compound & symmetry & theory & reflectivity (450 nm) [%] & reflectivity (550 nm) [%] & reflectivity (633 nm) [%] & reflectivity (650 nm) [%] \\
\hline
monoclinic intermetallic ZrAu9 & C2/m, monoclinic & DFT (r2SCAN) & 58 & 58 & 61 & 62 \\
tetragonal intermetallic NbV2Ga2 & P4/mbm, tetragonal & DFT (r2SCAN) & 52 & 52 & 54 & 55 \\
hexagonal intermetallic Zr3Rh2IrZn3 & P-62m, hexagonal & DFT (r2SCAN) & 55 & 50 & 46 & 47 \\
tetragonal intermetallic Cr3Ru & P4/mmm, tetragonal & DFT (r2SCAN) & 61 & 59 & 58 & 58 \\
rhombohedral intermetallic Zr2Pd3Au3 & R32, rhombohedral & DFT (r2SCAN) & 44 & 57 & 55 & 55 \\
orthorhombic intermetallic LaRhGa2 & Cmcm, orthorhombic & DFT (r2SCAN) & 51 & 53 & 55 & 55 \\
tetragonal intermetallic La2InGa2 & P4/mbm, tetragonal & DFT (r2SCAN) & 56 & 58 & 58 & 58 \\
monoclinic silver zinc gallium selenide AgZn2GaSe4 & Pm, monoclinic & DFT (r2SCAN) & 26 & 24 & 23 & 23 \\
PdPt6Ag & Amm2 & DFT (r2SCAN) & 64 & 68 & 73 & 74 \\
tetragonal lanthanum rhodium silicide LaRh2Si2 & I4/mmm, tetragonal & DFT (r2SCAN) & 43 & 43 & 47 & 47 \\
monoclinic yttrium nickel tin germanide Y4Ni2SnGe4 & C2/m, monoclinic & DFT (r2SCAN) & 45 & 51 & 52 & 52 \\
tetragonal Rh2AsTe & P4mm, tetragonal & r²SCAN+rVV10 & 53 & 52 & 45 & 44 \\